Computed values

| Crystal | Symmetry | System | Theory | Remark | Result |
|---|---|---|---|---|---|
| reaction Cu(dmap)2* → Cu(CH3N(CH3)CH2CH(CH2)O)(dmap)* + H* on Al-terminated θ-CuAl2(001) precovered with 1.6 dmap per nm² | - | 1.83 nm² cell, dmap: 1-dimethylamino-2-propoxide | rev-vdW-DF2 | this method missed its lab check on clean surfaces' barriers; the surface itself rearranges; the layer rearranges into a higher form than its reference, and a lower one may exist | transition-state energy referenced to the vapour-phase reactant -1.44 eV |
| CuCl(110) | - | reaction Cu* + Cl* + Htfac(g) → Cu vacancy + Cu(tfac)(g) + HCl(g) (tfac = trifluoroacetylacetonate) at a top Cu atom (originally bonded to 3 Cl), 1.60 nm² cell | RPBE//r2SCAN+rVV10 | r2SCAN+rVV10 missed its lab check on which materials etch; the whole slab distorted, so it may not be the real surface | overall reaction energy, normalized per atom removed 1.87 eV |
| reaction CH4* → CH3* + H* on Si-terminated MnP-type RhSi(011) (axes b < a < c) precovered with 8.8 CH3 per nm² | - | 1.58 nm² cell | RPBE//rev-vdW-DF2 | the layer rearranges into a lower form than its reference; the layer has a lower arrangement that the search missed; the barrier may be too high, as the path starts above the reactants' lowest state; counts from the reactant's rearranged layer; the top may be too high, as its layer is in a higher form than the reactant's; the search may have missed a lower arrangement of the layer; the barrier may be too low, as DFT didn't follow the whole path | Ea from the adsorbed reactant 2.70 eV |
| amorphous oxide with a metal composition of In:Ga:Zn = 1:1:2 | - | O atom (bonded to 4 Zn; 3.15 Å from the defect) at interstitial H (charge +1; as a hydroxyl; nearest metals Ga at 2.4 Å, Zn at 2.5 Å, Ga at 2.7 Å, Zn at 2.8 Å and In at 2.9 Å) | LAK on r2SCAN geometries | such values missed their lab check; a learned potential made the glass | NQCC C_Q for ¹⁷O -2.03 MHz |
| zincblende InP | No. 216 | Be(In)–P(In) complex, in its lowest form at each charge | HSE06 | - | charge-state +1 relaxation volume, Fermi level pinned to the valence band edge -39.1 Å3; Ω_rel for q = +1 with EF at the conduction-band minimum -24.9 Å3; min. slope of formation energy vs. (001) biaxial tensile strain across orientational variants of the defect, q = +1, EF = VBM 155 meV/%; max. slope of formation energy vs. (001) biaxial tensile strain across orientational variants of the defect, q = +1, EF = VBM 161 meV/%; dE_f/dε for uniaxial stress ∥ [110] (ε > 0 in tension, q = +1, EF = E_VBM, min. over orientations) 72 meV/%; max ∂E_form/∂ε for [110] uniaxial stress, tension positive, maximum taken over orientations, charge state q = +1, εF = VBM 84 meV/% |
| bixbyite In₂O₃ | - | Mo(In) center, charge +2, spin 1/2, on the In site with 6 O at a mean 2.19 Å, about C2 symmetry, nucleus: In with 6 O at 2.10 to 2.44 Å, 3.44 Å from the atom with the most spin, mean of 2 alike | PBEsol on HSE06 geometries | the isotropic part lacks core polarization | isotropic part of the ¹¹⁵In hyperfine interaction 57.2 MHz; ¹¹⁵In anisotropic HF coupling A_aniso (A∥ = A_iso + 2A_aniso) 0.47 MHz |
| amorphous GaZnO_x (Ga/Zn = 1/1) | - | O atom (bonded to 1 Ga and 3 Zn; 3.48 Å from the defect) at an O vacancy (charge 0; the missing O was bonded to 2 Ga and 1 Zn; nearest metals Ga at 1.2 Å, Ga at 1.6 Å, Zn at 2.1 Å, Zn at 2.8 Å and Ga at 3.2 Å) | LAK on r2SCAN geometries | such values missed their lab check; a learned potential made the glass | NQCC C_Q for ¹⁷O 3.16 MHz |
| nickel silicide (NiSi₂) | No. 225 | fluorite-type structure, in shear on (001) along [110], other stresses relaxed | r²SCAN | not checked against measurements; in r2SCAN an instability sets in before the peak; the crystal gives way abruptly | shear strain (engineering) at peak stress 39.4 % |
| wurtzite GaN | No. 186 | Li(Ga)–S(N) complex, charge +1, spin 1, about Cs symmetry, nucleus: Ga with 3 N at 1.91 to 1.93 Å and 1 S at 2.29 Å, 4.87 Å from the atom with the most spin | HSE06 | - | ⁶⁹Ga nuclear quadrupole coupling eQV_zz/h 36.6 MHz; asymmetry parameter η 0.27; Voronoi atomic spin population ρ 0.005 electrons; Np↑ − Np↓ in the atom's PAW sphere 0.002 electrons; d contribution to the site's PAW-sphere spin magnetisation 0.002 electrons |
| alpha-Al₂O₃ | - | Hg(Al) center, charge +2, spin 1/2, about C1 symmetry, nucleus: O with 3 Al at 1.93 to 2.11 Å and 1 Hg at 2.05 Å, 2.68 Å from the atom with the most spin | DD-PBE0 on HSE06 geometries | - | a_iso(¹⁷O) -8.58 MHz; anisotropic part b of the ¹⁷O hyperfine interaction (A∥ = a_iso + 2b) -12.5 MHz; e²qQ/h for ¹⁷O -9.91 MHz; Voronoi atomic spin population ρ 0.067 electrons |
| polar orthorhombic (Pca21) ZrO₂ with Ba on 6.25% of the cation sites and Ta on 12.5% of the cation sites | - | stress-free, one quasi-random Zr26Ta4Ba2O64 cell, single domain, axis 1 the long one and 3 along the polarization as counted from fluorite | PBEsol | not checked against measurements | C44 77 GPa; C55 73 GPa; C66 99 GPa |
| the reaction Al(N(CH3)2)2* + RuF5* → Al(N(CH3)2)2F* + RuF4* on Al/Ru-terminated RuAl(110) | - | - | harmonic transition-state theory on optB88-vdW//rev-vdW-DF2 | the same calculation in rev-vdW-DF2 missed its lab check on barriers; a lower path, on which other bonds change too, may exist | log₁₀(k1/s⁻¹), forward step, per site with θ = 1 for each adsorbed reactant, T = 200 °C 9.0; log₁₀(k1/s⁻¹), forward step, per site with θ = 1 for each adsorbed reactant, T = 300 °C 9.7; log₁₀(k1/s⁻¹), forward step, per site with θ = 1 for each adsorbed reactant, T = 400 °C 10.2; log10 of the site-normalized backward rate constant in s⁻¹ at unit coverages, 300 °C -8.5 |
| aqueous conversion of [Pb(C4H5O6)(H2O)4]⁺ (roughly square pyramidal, singlet, ligand bound by 1 carboxyl O, protonated at alcohol O ×2 and carboxyl O) to [Pb(C4H5O6)(H2O)3]⁺ (seesaw, singlet, ligand bound by 1 carboxyl O, protonated at alcohol O ×2 and carboxyl O) | - | balanced by liquid water; ligand, in any protonation state: L-tartrate | PBE0-D3(BJ)/SMD//B3LYP-D4 with no outer waters | not checked against measurements | Gibbs energy change under standard-state conditions at 25 °C 0.4 kJ mol⁻¹ |
| amorphous oxide with a metal composition of In:Ga:Zn = 1:3:2 | - | Zn atom (bonded to 4 O; 3.45 Å from the defect) at interstitial H (charge -1; as H on metal; nearest metals Ga at 1.6 Å, Zn at 1.8 Å, Ga at 3.1 Å, In at 3.2 Å and Ga at 3.3 Å) | LAK on r2SCAN geometries | such values missed their lab check; a learned potential made the glass; usually not the lowest form at this charge | nuclear quadrupole coupling constant C_Q of ⁶⁷Zn -21.5 MHz |
| the reaction SiHCl3* → SiHCl2* + Cl* on Si-terminated tetragonal WSi2(112) precovered with 14.5 Si per nm² | - | 1.24 nm² cell | RPBE//rev-vdW-DF2 | the search may have missed a lower arrangement of the layer; the saddle is mainly another motion than the bond's breaking; it binds differently on the clean surface | transition-state energy relative to that on the clean surface, both referenced to the gas phase -0.04 eV |
| YAl3N4 | Cm | Pd on Y's site, an ordered alloy | DD-RSH-CAM | - | nearest-neighbor Pd-N distance (charge state -1) 2.11 angstrom; displacement of Pd from the lattice site in charge state -1 0.09 angstrom; nearest-neighbor Pd-N distance (charge state -2) 2.10 angstrom; displacement of Pd from the lattice site in charge state -2 0.48 angstrom; nearest-neighbor Pd-N distance (charge state -3) 2.07 angstrom; displacement of Pd from the lattice site in charge state -3 0.72 angstrom |